Q: What does PBEsol give for trigonal Na2SrSeS in P3m1 (m/n superlattice, m = 1, n = 1)?
A: The formation energy is -1.46 eV/atom.

Task: estimate the LAK result for cubic Pt3Au in Pm-3m.
Answer: formation energy 0.06 eV/atom

Q: What does LAK give for monoclinic Cd2C3 in C2/m?
A: The formation energy is 0.70 eV/atom.

Q: What does r2SCAN give for monoclinic Y2Ni2Cu2ZnCd in Pm (m/n superlattice, m = 1, n = 1)?
A: The formation energy is -0.25 eV/atom.